Calculated properties

r²SCAN gives orthorhombic SrPd3O6 (Cmmm) a net magnetic moment μ of 0.00 μB per atom.